Simulation summary

formula	space group	functional	largest local d moment surviving at long times in the paramagnet [μ_B]	max. d-shell μ_inst [μ_B]	quasiparticle mass enhancement
Ti3PtN	#221	PBEsol+DMFT	0.136	1.558	1.214
NbNi2Mg	P4/mmm	PBEsol+DMFT	0.129	1.766	1.282